First-principles data

Q: What does HSE06+D3(BJ) give for a free-standing 2D crystal of PtSe4Te (C2/m, no. 12) (1L nanosheet)?
A: The CBM depth below vacuum is 4.46 eV.

Task: estimate the HSE06 result for the (110) surface of MnO2 (I4/m) (13.7 Å film) (remark: not the ground state).
Answer: total magnetic moment per atom 1.00 μB/atom